Simulation summary

r2SCAN gives Y3CuSe6 [P-1] (+2% uniaxial strain along [001]) a longest distance from Y to its first shell of neighbours of 3.026 Å and a mean transverse strain of -0.637 %.
r2SCAN gives X2-Y2SiO5 [C2/c] (-1% biaxial strain in the (001) plane) a longest distance from Y to its first shell of neighbours of 2.621 Å and a strain normal to the (001) plane of 0.533 %.
r2SCAN predicts that SrYAgSe3 [Cmcm, #63] has a longest distance from Y to its first shell of neighbours of 2.945 Å.
r2SCAN predicts that LaY5Bi6 [C2/m, #12] (-0.8% strain applied along the [100] axis) has a longest distance from Y to its first shell of neighbours of 3.190 Å and a mean transverse strain of 0.236 %.
r2SCAN predicts that YAlGeO5 [Pbam] (+1.5% biaxial strain in the (010) plane) has a longest distance from Y to its first shell of neighbours of 2.547 Å and a strain normal to the (010) plane of -0.992 %.
r2SCAN gives Mg3Y2Co2 [C2/m, #12] (+1.5% biaxial strain parallel to (010)) a longest distance from Y to its first shell of neighbours of 3.736 Å and a strain normal to the (010) plane of -1.694 %.
r2SCAN gives monoclinic yttrium(III) oxide (+1.5% biaxial strain parallel to (010)) a longest distance from Y to its first shell of neighbours of 2.776 Å and a strain normal to the (010) plane of -1.131 %.
r2SCAN predicts that Y6Ir3CoNi2Zn3 [Imm2] has a longest distance from Y to its first shell of neighbours of 3.581 Å.
r2SCAN gives Y4Hf2As5P [Cm, #8] (-1.2% strain applied along the [010] axis) a longest distance from Y to its first shell of neighbours of 2.893 Å and a mean transverse strain of 0.310 %.
r2SCAN gives SrYMg4Pt2 [Amm2, #38] a longest distance from Y to its first shell of neighbours of 3.494 Å.
HSE06 predicts that Y2SnTe4 [Cm, #8] (pressurized to 1.5 GPa) has a longest distance from Y to its first shell of neighbours of 3.135 Å and a change in volume of -4.277 %.
HSE06 predicts that Y3GaO6 [Cmc21, #36] has a longest distance from Y to its first shell of neighbours of 2.547 Å.
r2SCAN gives LaYTa2O8 [C2, #5] (+1% biaxial strain parallel to (001)) a longest distance from Y to its first shell of neighbours of 2.501 Å and a strain normal to the (001) plane of -0.900 %.